A neutral Si vacancy defect (VSi) (site 4 of 6) in Ge4Si3 (space group Cm, no. 8) (Ge-rich limit, 42-atom supercell) was studied in r2SCAN+rVV10 (remark: doubtful: a label or description may not fit the structure that was computed), where its E_f equals 3.1 eV.

A neutral Ir vacancy defect (VIr) (next to 5 Ir and 7 Rh) in Ir2Rh3 (space group P-1, no. 2) (Rh-rich limit, 30-atom supercell) was studied in BEEF-vdW (remark: doubtful: it includes the strain energy of another functional's geometry), where its E_f equals 1.4 eV.

Within r2SCAN+SOC, a neutral S vacancy defect (VS) (next to 2 Cd and 2 Zn) in Cd3ZnS4 (space group Amm2, no. 38) (32-atom cell, chemical potentials of the pure elements) (remark: doubtful: it includes the strain energy of another functional's geometry) is found to have an E_f of 3.3 eV.

A neutral Sr vacancy defect (VSr) (site 1 of 7) in BaSr15 (space group P4/mmm, no. 123) (Sr-rich limit, 32-atom supercell) was studied in r2SCAN meta-GGA, where its E_f equals 1.2 eV.

Within r2SCAN meta-GGA, a neutral O interstitial (O(i)) in LaAu7Zn5 (space group C2, no. 5) (26-atom cell, chemical potentials of the pure elements) (remark: doubtful) is found to have an E_f of -2.1 eV.

Within r2SCAN meta-GGA, a neutral P vacancy defect (Va(P)) in VPO4F (space group P-1, no. 2) (28-atom cell, chemical potentials of the pure elements) (remark: doubtful) is found to have an E_f of 8.3 eV.

Within HSE06 hybrid DFT, a neutral Ru vacancy defect (VRu) (site 3 of 3) in Ru3CuAl4 (space group P4/mmm, no. 123) (32-atom cell, chemical potentials of the pure elements) (remark: doubtful: it includes the strain energy of another functional's geometry) is found to have an E_f of 1.7 eV.

A neutral Pd-on-Ti antisite (PdTi) in Ti2MoPd (space group Fm-3m, no. 225) (32-atom cell, chemical potentials of the pure elements) was studied in AM05 (remark: doubtful: it includes the strain energy of another functional's geometry), where its E_f equals 1.2 eV.

Within r2SCAN+D3(BJ)-ATM, a neutral Pt vacancy (site 1 of 2) in Cs2Pt3Te4 (space group Fmmm) (36-atom cell, from the pure elements) (remark: doubtful: it includes the strain energy of another functional's geometry) is found to have an E_f of 1.7 eV.

Within GGA-PBEsol, a neutral Ca-on-La antisite in CaLa2CoBi (space group P4/mmm) (30-atom cell, from the pure elements) is found to have an E_f of 0.4 eV.

Within GGA-PBEsol, a neutral La-on-Au antisite (LaAu) (5-fold site) in LaAu2Ge2 (space group P4/nmm, no. 129) (30-atom cell, chemical potentials of the pure elements) is found to have an E_f of 2.3 eV.

A neutral Ge vacancy defect (VGe) (site 2 of 3) in SrGe2 (space group Pnma, no. 62) (Ge-rich limit, 24-atom supercell) was studied in r2SCAN meta-GGA, where its E_f equals 1.1 eV.